DFT results

alpha-quartz SiO₂ (P3₂21), (Sn_Si–C_O) defect complex, defect charge -1, electron spin 1/2, point symmetry ~C1; PBEsol on HSE06 geometries; integrated spin density summed over all C sites 0.80 electrons; integrated spin density summed over all O sites 0.13 electrons; integrated spin density summed over all Si sites 0.04 electrons; integrated spin density summed over all Sn sites 0.03 electrons
4H-SiC (P63mc), O on C's site next to a vacancy of C, 4H polytype, charge -1, spin 1/2, on the hexagonal site of C and the quasi-cubic site of C, about Cs symmetry; DD-PBE0 on HSE06 geometries; integrated spin density summed over all C sites 0.32 electrons; integrated spin density summed over all O sites 0.03 electrons; integrated spin density summed over all Si sites 0.65 electrons